With rev-vdW-DF2, we obtain for the dissociation of adsorbed CH3NHCCH2 into adsorbed CH2CNHCH2 and H on Rh(111) a r(C···H) of the scissile bond in the transition structure of 1.51 Å, an imaginary frequency of the transition state (magnitude, rigid slab) of 906 cm⁻¹, a Bader charge on the adsorbate in the transition state (net) of -0.11 e and a zero-point energy correction to the forward activation energy of -0.22 eV.
Calculations on the reaction OH(surface) + 1/2 Cl2(g) → Cl(surface) + 1/2 O2(g) + 1/2 H2(g) on hydroxylated monoclinic ZrO2(-111), with 4.5 bridging OH per nm², after replacing 0.8 OH per nm² by Cl (1.33 nm² cell) with rev-vdW-DF2//r2SCAN+rVV10 (remark: not checked against measurements) yield an average reaction energy from zero to this coverage of 0.99 eV.
With LC-ωPBE-D3(BJ)/SMD//B3LYP-D4, we obtain for attack by HF2⁻(aq) on the SiON model cluster Si(OSiH3)(NH2)2-NHSiH3 with rupture of the Si–N bond (3 additional explicit water molecules, 1 M etchant, associative mechanism) (remark: this method missed its lab check) a G(product complex) − G(separated reactants) at 25 °C of -40.8 kJ/mol.
With r2SCAN-D4//ωB97X-D3(BJ), we obtain for gaseous AlMe2(NHtBu) (name: (tert-butylamido)dimethylaluminium) (remark: not checked against measurements; the ion is at best metastable) an adiabatic electron affinity EA_ad of -0.08 eV and a vertical detachment energy (VDE) of the anion of 0.57 eV.
Calculations on the reaction Si-CH3 + HBr → Si-Br + CH4 of one molecule with one Si-CH3 bond in Si27C18O45H54 supercell representing low-k OSG (SiCOH) with 2 terminal methyls per 3 Si (one representative 1.84 Å Si–C bond, first shell of attacked Si: 3 O + 1 C, of leaving C: 3 H + 1 Si at 110°, 112° and 112° from the bond, values at the reaction saddle point) with r2SCAN+rVV10 (remark: the glass is a bond-switching model) yield a Bader charge on the attacked Si atom of 3.15 e, a QTAIM charge of the leaving C atom of -0.44 e, a Bader charge of the molecule-derived Br of -0.64 e and a Bader charge of the transferred hydrogen of 0.08 e.
With DFT-PBEsol, we obtain for polar orthorhombic (Pca21) HfO2 with Mg on 6.25% of the cation sites and compensating vacancies on 3.12% of the O sites ((001) film at 0% biaxial strain, one quasi-random Hf30Mg2O62 cell, single domain, axis 1 the long one and 3 along the polarization as counted from fluorite) (remark: not checked against measurements) an effective piezoelectric coefficient d33,f of a clamped film along the film normal of -2.08 pm/V.
With HSE06 on r2SCAN geometries, we obtain for an In atom (with a share of the trapped electrons; neighbours O at 2.14, 2.26, 2.36 and 2.56 Å; nearest metal Ga at 2.58 Å; 4.13 Å from the defect) at interstitial H (charge -1; as a hydroxyl; nearest metals Ga at 2.6 Å, Ga at 2.6 Å, Ga at 2.7 Å, Ga at 2.8 Å and Ga at 2.8 Å) in amorphous In-Ga oxide (In:Ga = 1:5) (remark: such values missed their lab check, which had only other elements; a learned potential made the glass; metals trap two of the electrons, and in HSE06 such forms are almost never as stable as charge +1; includes a lasting rearrangement of the glass) a C_Q (e²qQ/h) of ¹¹⁵In of -395 MHz and a η (EFG) of 0.34.
With ωB97X-D3(BJ), we obtain for gaseous InMe3(CO)⁺ (doublet, cation of: carbonyltrimethylindium) a minimum In–C distance between central atom and ligand of 2.095 Å, a maximum In–C distance (central atom to ligand) of 2.727 Å, a narrowest C–In–C angle of 89 degrees and a ∠(C–In–C)_max of 163 degrees.